Computed values

compound, symmetry, system, method, average distance from each atom to its closest neighbor [angstrom], geometric slab thickness excluding atomic radii [angstrom], shortest interatomic distance d_min [angstrom]
aluminum nitride(10-10) slab, -, t_film = 13.5 Å, DFT-PBEsol, 1.856, 11.64, 1.774
tetragonal CeNi2Ge2(100) slab, I4/mmm, t_film = 4.1 Å, DFT-PBEsol, 2.381, 2.662, 2.324
monoclinic NbMoAs4(100) slab, C2/m, t_film = 16.8 Å, DFT-PBE, 2.714, 15.65, 2.630
hcp Y, P63/mmc, "(11-20) surface, 10.8 Å film", DFT-PBEsol, 3.418, 8.827, 3.416
rhombohedral indium sulfide(10-11) slab, R-3c, t_film = 8.2 Å, DFT-PBE, 2.571, 6.000, 2.543
orthorhombic Na2PtO2(010) slab, Immm, t_film = 7.0 Å, DFT-PBE, 2.148, 4.622, 2.063
GeSb2Te4, R-3m, "(10-11) surface, 11.0 Å film", DFT-PBEsol, 2.824, 10.89, 2.707
rhombohedral Ti2Pt2GeSi(11-20) slab, R3m, t_film = 8.3 Å, DFT-PBEsol, 2.470, 6.406, 2.397
β-Cu2HgI4, I-42m, "(101) surface, 16.7 Å film", DFT-PBE, 2.623, 15.60, 2.532
trigonal GeSi2C2Sn(11-20) slab, P3m1, t_film = 5.2 Å, DFT (LDA), 1.953, 4.797, 1.628
trigonal TiWC(11-20) slab, P3m1, t_film = 7.5 Å, DFT-PBEsol, 2.053, 5.968, 1.998
trigonal BAlAsSb(11-20) slab, P3m1, t_film = 7.5 Å, DFT-PBEsol, 2.245, 7.033, 2.052